Computed values

At the r²SCAN level, Al1 Fe1 Sc1 (space group Amm2) shows a ratio of the second-greatest to the greatest of the three principal plasma energies of 0.93, a share of sunlight that a flat surface absorbs of 40 %, a transmittance of daylight through a film 10 nm thick of 27 %, a plasmonic quality −ε1/ε2 at 633 nm of 0.22, a reflectance at 633 nm of 57 % and a contrast of the reflectance between polarisations at 633 nm of 2 points.
According to r²SCAN, pyrochlore Tl₂Mn₂O₇ (remark: only rough, in a semimetal) has a ratio of the second-greatest to the greatest of the three principal plasma energies of 1.
According to r²SCAN, Mn6Si2B (space group P-62m) has a ratio of the second-greatest to the greatest of the three principal plasma energies of 0.58, a share of sunlight that a flat surface absorbs of 45 %, a transmittance of daylight through a film 200 nm thick of 0.00 %, a plasmonic quality −ε1/ε2 at 555 nm of 0.03, a reflectance at 555 nm of 51 % and a contrast of the reflectance between polarisations at 555 nm of 0 points.
According to r²SCAN, C1 Ge3 Y5 (space group P6₃/mcm) has a ratio of the second-greatest to the greatest of the three principal plasma energies of 0.38, a share of sunlight that a flat surface absorbs of 54 %, a transmittance of daylight through a film 200 nm thick of 0.00 %, a plasmonic quality −ε1/ε2 at 555 nm of 0.00, a reflectance at 555 nm of 44 % and a contrast of the reflectance between polarisations at 555 nm of 10 points.
At the r²SCAN level, Sc12MgNi6 (space group Im-3) shows a ratio of the second-greatest to the greatest of the three principal plasma energies of 1, a share of sunlight that a flat surface absorbs of 41 %, a transmittance of daylight through a film 10 nm thick of 25 %, a plasmonic quality −ε1/ε2 at 633 nm of 0.00, a reflectance at 633 nm of 52 % and a contrast of the reflectance between polarisations at 633 nm of 0 points.
According to r2SCAN+rVV10, Cu5As (space group Cmmm) has a ratio of the second-greatest to the greatest of the three principal plasma energies of 0.94, a share of sunlight that a flat surface absorbs of 31 %, a transmittance of daylight through a film 10 nm thick of 31 %, a plasmonic quality −ε1/ε2 at 633 nm of 0.53, a reflectance at 633 nm of 61 % and a contrast of the reflectance between polarisations at 633 nm of 2 points.
According to r²SCAN, ordered Hf₀.₇₅Zr₂.₂₅O (space group R32) has a ratio of the second-greatest to the greatest of the three principal plasma energies of 0.62, a share of sunlight that a flat surface absorbs of 46 %, a transmittance of daylight through a film 10 nm thick of 23 %, a plasmonic quality −ε1/ε2 at 633 nm of 0.00, a reflectance at 633 nm of 52 % and a contrast of the reflectance between polarisations at 633 nm of 8 points.
At the r²SCAN level, Sb1 Sn1 Ti6 (space group Pm3̄) shows a ratio of the second-greatest to the greatest of the three principal plasma energies of 1, a share of sunlight that a flat surface absorbs of 44 %, a transmittance of daylight through a film 10 nm thick of 25 %, a plasmonic quality −ε1/ε2 at 633 nm of 0.06, a reflectance at 633 nm of 56 % and a contrast of the reflectance between polarisations at 633 nm of 0 points.
According to r2SCAN+rVV10, Bi1 In2 Sb1 (space group I4̄2d) (remark: only rough, in a semimetal) has a ratio of the second-greatest to the greatest of the three principal plasma energies of 0.98.
At the r²SCAN level, β-MgPd₃ (space group Pm3̄m) shows a ratio of the second-greatest to the greatest of the three principal plasma energies of 1, a share of sunlight that a flat surface absorbs of 32 %, a transmittance of daylight through a film 10 nm thick of 26 %, a plasmonic quality −ε1/ε2 at 633 nm of 0.30, a reflectance at 633 nm of 57 % and a contrast of the reflectance between polarisations at 633 nm of 0 points.
At the r²SCAN level, N1 Zr4 (space group Cmce) shows a ratio of the second-greatest to the greatest of the three principal plasma energies of 0.95, a share of sunlight that a flat surface absorbs of 44 %, a transmittance of daylight through a film 10 nm thick of 23 %, a plasmonic quality −ε1/ε2 at 633 nm of 0.00, a reflectance at 633 nm of 55 % and a contrast of the reflectance between polarisations at 633 nm of 6 points.
At the r2SCAN+rVV10 level, C2 Sc3 (space group R3̄m) shows a ratio of the second-greatest to the greatest of the three principal plasma energies of 1, a share of sunlight that a flat surface absorbs of 61 %, a transmittance of daylight through a film 10 nm thick of 34 %, a plasmonic quality −ε1/ε2 at 633 nm of 0.00, a reflectance at 633 nm of 41 % and a contrast of the reflectance between polarisations at 633 nm of 10 points.
According to r2SCAN+rVV10, Ga4 Pr2 Tb3 (space group P2₁/c) has a ratio of the second-greatest to the greatest of the three principal plasma energies of 0.96, a share of sunlight that a flat surface absorbs of 46 %, a transmittance of daylight through a film 10 nm thick of 42 %, a plasmonic quality −ε1/ε2 at 633 nm of 0.42, a reflectance at 633 nm of 56 % and a contrast of the reflectance between polarisations at 633 nm of 12 points.
According to r2SCAN+rVV10, Ba3 In2 Rh2 (space group Pbcm) has a ratio of the second-greatest to the greatest of the three principal plasma energies of 0.92, a share of sunlight that a flat surface absorbs of 45 %, a transmittance of daylight through a film 200 nm thick of 0.00 %, a plasmonic quality −ε1/ε2 at 555 nm of 0.33, a reflectance at 555 nm of 54 % and a contrast of the reflectance between polarisations at 555 nm of 13 points.
According to r²SCAN, La4GeP2 (space group I-42d) has a ratio of the second-greatest to the greatest of the three principal plasma energies of 0.77, a share of sunlight that a flat surface absorbs of 56 %, a transmittance of daylight through a film 10 nm thick of 46 %, a plasmonic quality −ε1/ε2 at 633 nm of 0.00, a reflectance at 633 nm of 36 % and a contrast of the reflectance between polarisations at 633 nm of 5 points.
According to r²SCAN, BaRh6B4 (space group P6/mmm) has a ratio of the second-greatest to the greatest of the three principal plasma energies of 0.61, a share of sunlight that a flat surface absorbs of 47 %, a transmittance of daylight through a film 10 nm thick of 32 %, a plasmonic quality −ε1/ε2 at 633 nm of 0.11, a reflectance at 633 nm of 54 % and a contrast of the reflectance between polarisations at 633 nm of 9 points.
At the r²SCAN level, ordered FeGa₀.₂Al₀.₈ (space group P4/mmm) shows a ratio of the second-greatest to the greatest of the three principal plasma energies of 1, a share of sunlight that a flat surface absorbs of 45 %, a transmittance of daylight through a film 10 nm thick of 21 %, a plasmonic quality −ε1/ε2 at 633 nm of 0.00, a reflectance at 633 nm of 53 % and a contrast of the reflectance between polarisations at 633 nm of 3 points.
According to r2SCAN+rVV10, Sc5Sb4S (space group R-3m) has a ratio of the second-greatest to the greatest of the three principal plasma energies of 1, a share of sunlight that a flat surface absorbs of 56 %, a transmittance of daylight through a film 200 nm thick of 0.00 %, a plasmonic quality −ε1/ε2 at 555 nm of 0.00, a reflectance at 555 nm of 44 % and a contrast of the reflectance between polarisations at 555 nm of 0 points.
According to r²SCAN, Ir2 Ni1 Sr2 (space group Immm) has a ratio of the second-greatest to the greatest of the three principal plasma energies of 0.67, a share of sunlight that a flat surface absorbs of 47 %, a transmittance of daylight through a film 200 nm thick of 0.00 %, a plasmonic quality −ε1/ε2 at 555 nm of 0.00, a reflectance at 555 nm of 47 % and a contrast of the reflectance between polarisations at 555 nm of 24 points.
At the r²SCAN level, MnPt3 (space group I4/mmm) shows a ratio of the second-greatest to the greatest of the three principal plasma energies of 1, a share of sunlight that a flat surface absorbs of 33 %, a transmittance of daylight through a film 10 nm thick of 13 %, a plasmonic quality −ε1/ε2 at 633 nm of 0.14, a reflectance at 633 nm of 63 % and a contrast of the reflectance between polarisations at 633 nm of 2 points.
According to r²SCAN, Ge3 Sc5 (space group P6₃/mcm) has a ratio of the second-greatest to the greatest of the three principal plasma energies of 0.98, a share of sunlight that a flat surface absorbs of 51 %, a transmittance of daylight through a film 10 nm thick of 24 %, a plasmonic quality −ε1/ε2 at 633 nm of 0.00, a reflectance at 633 nm of 51 % and a contrast of the reflectance between polarisations at 633 nm of 1 points.
According to r²SCAN, Ca1 Pd1 Sr1 (space group P2₁/c) has a ratio of the second-greatest to the greatest of the three principal plasma energies of 0.98, a share of sunlight that a flat surface absorbs of 40 %, a transmittance of daylight through a film 10 nm thick of 53 %, a plasmonic quality −ε1/ε2 at 633 nm of 0.89, a reflectance at 633 nm of 62 % and a contrast of the reflectance between polarisations at 633 nm of 7 points.
At the r²SCAN level, D022-TiGa₃ shows a ratio of the second-greatest to the greatest of the three principal plasma energies of 1, a share of sunlight that a flat surface absorbs of 46 %, a transmittance of daylight through a film 10 nm thick of 15 %, a plasmonic quality −ε1/ε2 at 633 nm of 0.00, a reflectance at 633 nm of 51 % and a contrast of the reflectance between polarisations at 633 nm of 4 points.
At the r²SCAN level, Ba1 La2 O2 (space group I4/mmm) (remark: only rough, in a semimetal) shows a ratio of the second-greatest to the greatest of the three principal plasma energies of 0.96.